Calculated properties

| Compound | Space group | Case | Functional | Remark | Result |
|---|---|---|---|---|---|
| tetragonal Cu4ZrS4 | No. 121 | (0 0 1) surface, 5.3-Å-thick slab | HSE06 hybrid DFT | - | conduction band minimum below the vacuum level 3.5 eV |
| monoclinic SrBi2O4 | No. 12 | Na_Bi (site 2 of 2), 1-in-8 replacement | DFT-LDA | doubtful: it includes the strain energy of another functional's geometry | substitution energy 2.5 eV |
| trigonal Ru2BiO6 | No. 162 | v_Ru⁰, 27-atom supercell | HISS | - | DOS within ~0.4 eV of EF 0.262 states/eV per atom |
| orthorhombic TlCuZrSe3 | No. 63 | (1 1 0) surface, 7.4-Å-thick slab | r2SCAN+rVV10+SOC | doubtful: it includes the strain energy of another functional's geometry | surface energy σ 0.6 J/m2 |
| orthorhombic BiSbS2I2 | No. 31 | - | DFT-LDA | - | me* 0.32 m_0 |
| rhombohedral CoNi2Cu | No. 166 | (11-20) surface, 7.4-Å-thick slab | r2SCAN meta-GGA | - | average distance from each atom to its closest neighbor 2.379 angstrom; slab thickness between the outermost nuclei 6.154 angstrom; shortest interatomic contact 2.341 angstrom |
| Mg3Pd12Al | P4/mmm | neutral Pd vacancy (site 5 of 5), 32-atom cell | r2SCAN+rVV10 | - | DOS within ~0.4 eV of EF 0.728 states/eV per atom |
| cubic BaCaAu2 | No. 225 | (1 1 0) surface, 10.7-Å-thick slab | MS0 | doubtful | DOS within ~0.2 eV of EF 0.647 states/eV per atom |
| tetragonal Zr3TiRh4 | No. 123 | - | HSE06 hybrid DFT | - | calculated energy gap 0.0 eV |
| orthorhombic ScNiGa2 | No. 63 | (0 1 0) surface, 4.7-Å-thick slab | r2SCAN meta-GGA | doubtful | DOS within ~0.2 eV of EF 0.729 states/eV per atom |
| tetragonal VMoPt14 | No. 123 | Va_Pt⁰ (site 1 of 5), 32-atom supercell | TASK | - | DOS within ~0.4 eV of EF 0.979 states/eV per atom; electron spin polarization in an energy window around EF 14.42 %; highest spin magnetic moment among all atomic sites 1.881 Bohr magnetons |
| VBiO3 | Pnma | - | HSE06 hybrid DFT | - | calculated energy gap 1.9 eV |
| manganese tetraboride | - | (010) film, roughly 11 angstroms thick | DFT (PBEsol) | - | E_vac − EF 5.9 eV |
| monoclinic VPd3Te8 | No. 12 | - | PBEsol+DMFT | not the ground state | max. long-lived d moment (PM state) 2.216 Bohr magnetons; max. instantaneous d moment 2.663 Bohr magnetons |
| Cs2IrFCl5 | I4mm | (100) surface, 10.7 Å film | r2SCAN+D3(BJ) | - | net spin moment 0.1 μB per atom |
| MgYAlGe2 | P3m1 | - | HSE06 hybrid DFT | - | calculated energy gap 0.0 eV |
| NiSiP2 | P3m1 | (11-20) surface, 6.9 Å film | DFT-LDA | doubtful: it includes the strain energy of another functional's geometry | surface energy σ 1.1 J/m2 |
| orthorhombic Sr3Al2SnGe | No. 44 | Ge_Al⁰ (next to 1 Al and 2 Ge), 35-atom supercell | HSE06 hybrid DFT | - | DOS within ~0.4 eV of EF 0.268 states/eV per atom |
| monoclinic Co6Al5Ga3 | No. 6 | - | DFT (PBEsol) | - | DOS within ~0.4 eV of EF 0.712 states/eV per atom; excess enthalpy over a mechanical mixture of R-3m Co3Ga4 and R-3m Co3Al4 -10.67 meV per atom |
| monoclinic RbK2SnSb3 | No. 8 | (0 1 0) surface, 6.5-Å-thick slab | HISS+SOC | - | calculated energy gap 0.2 eV |
| hexagonal SrPtGa | No. 187 | (11-20) surface, 10.8-Å-thick slab | r2SCAN meta-GGA | doubtful | DOS within ~0.2 eV of EF 0.450 states/eV per atom |
| NiAuSn4 | P4/mmm | (101) surface, 11.2 Å film | DFT (PBEsol) | doubtful | DOS within ~0.2 eV of EF 0.473 states/eV per atom |
| orthorhombic CsNa2H2F | No. 71 | v_Na⁰, 30-atom supercell | r2SCAN+D4 | - | cell spin magnetic moment 0.993 Bohr magnetons; highest spin magnetic moment among all atomic sites 0.126 Bohr magnetons |
| MgNi4Ag4 | I4/mmm | - | WC | - | net spin moment 0.1 μB per atom |
| InAlS3 | R3c | - | DFT (PBEsol) | - | E_form -0.8 eV/atom |
| cubic Cs3IrH6 | No. 225 | (1 1 0) surface, 9.5-Å-thick slab | TM | - | calculated energy gap 1.5 eV |
| SrPdSb | I41md | (100) surface, 11.2 Å film | r2SCAN+SOC | - | DOS within ~0.2 eV of EF 0.481 states/eV per atom |
| cubic Zn4P6N12O | No. 217 | In_Zn, 1-in-8 replacement | r2SCAN meta-GGA | - | cell spin magnetic moment 1 Bohr magnetons; highest spin magnetic moment among all atomic sites 0.193 Bohr magnetons |
| trigonal Ti3TaSn2 | No. 164 | - | EV93 | - | calculated energy gap 0.0 eV |
| tetragonal Ca2Cu4Zn3Al | No. 115 | Cu_Zn⁰ (5-fold site), 30-atom supercell | r2SCAN meta-GGA | - | DOS within ~0.4 eV of EF 0.418 states/eV per atom |
| tetragonal SrAg4 | No. 139 | - | PET-OMAD-S (machine-learned potential) | - | Hill-averaged shear modulus GH 11.50 GPa; Young's modulus (Voigt–Reuss–Hill average) 32.38 GPa; C11 60.51 GPa; C12 50.81 GPa; C13 61.79 GPa; C33 96.47 GPa |
| trigonal Zr6CuGa2 | No. 157 | Sn_Ga, 1-in-12 replacement | HSE06 hybrid DFT | doubtful: the cells may differ in a second way, such as a distortion that only some of them made, so their differences needn't come from the stated change | substitution energy -0.3 eV |